Within r2SCAN, the recoil ejection of AlF from the surface of fluorinated α-Al2O3(0001), with 5.1 terminal F and 5.1 bridging F per nm² (kick along the outward normal to the group AlF as a whole with ligands that it shared with its neighbours, which has 5 Al-O and 2 F-Al bonds to the surface and whose Al lies 3.24 Å below the highest atom, 1.37 nm² cell at 0 K) is found to have an average net atomic charge (Bader) per O atom bonded to it before the recoil is applied of -1.66 e.

Within r2SCAN, the recoil ejection of ZnCl from the surface of initially bare amorphous InGaZnO4, then with 6.0 HCl per nm² added (kick along the outward normal to the group ZnCl as a whole, which has 1 Zn-O and 2 Zn-Cl bonds to the surface and whose Zn lies 1.76 Å below the highest atom, 1.16 nm² cell at 0 K) (remark: a learned potential made the glass) is found to have an average net atomic charge (Bader) per O atom bonded to it before the recoil is applied of -1.26 e.